pristine TiN(100), reaction [C4H11O3Si]* + Mo(CO)6 → [C4H11O3Si]Mo(CO)5* + CO at a full inhibitor layer of butyltrihydroxysilane (bound by Si(nBu)(OH)3 → SiC4H11O3* + ½ H2; 5.6 per nm²), less one molecule per cell,, 1.78 nm² cell, gas at 10 Pa by transition-state theory on r2SCAN+rVV10 (remark: not checked against measurements; a higher saddle may lie on the way; a structure isn't fully relaxed; from a constrained structure, not a true saddle; with estimated vibrations) → log10 of the rate constant of the reverse reaction in s⁻¹ at 250 °C 3.1, log10 of the reaction probability per impingement at T = 250 °C -27.3
clean W(110), reaction C4H7O* → C3H7* + CO* at a full inhibitor layer of butanoic acid (bound by nPrCOOH → C4H7O* + O* + ½ H2; 4.0 per nm²), 1.48 nm² cell by transition-state theory on r2SCAN+rVV10 (remark: this method missed its lab check on layers' densities and losses; the products may lie far above their lowest places; with estimated vibrations) → log10 of the rate constant of the reverse reaction in s⁻¹ at 250 °C 11.9
clean Ru(0001), reaction [C6H9]* + RuO4 → [C6H9]O2RuO2* at a full inhibitor layer of 1-hexyne (bound by BuCCH → C6H9* + ½ H2; 6.3 per nm²), less one molecule per cell,, 1.57 nm² cell, gas at 10 Pa by transition-state theory on rev-vdW-DF2//r2SCAN+rVV10 (remark: not checked against measurements; from a constrained structure, not a true saddle; the rate leaves out the wait in a deeper state, so may be far too fast; the top may be a constrained point on the way into the layer; with estimated vibrations) → log10 of the rate constant of the reverse reaction in s⁻¹ at 250 °C -1.6, log10 of the reaction probability per impingement at T = 250 °C -1.4
clean Cu(111), reaction HfCp2Me2 → Hf(C5H5)2Me* + Me* (HfCp2Me2 = bis(cyclopentadienyl)dimethylhafnium) at a full inhibitor layer of 3-hexyne (bound by hexyne → C6H9* + ½ H2; 2.7 per nm²), 1.48 nm² cell, gas at 10 Pa by transition-state theory on rev-vdW-DF2//r2SCAN+rVV10 (remark: not checked against measurements; a product has no bond to the surface, and might desorb; from a constrained structure, not a true saddle; the inhibitors move aside, over an unknown barrier; with estimated vibrations) → log10 of the rate constant of the reverse reaction in s⁻¹ at 250 °C 11.6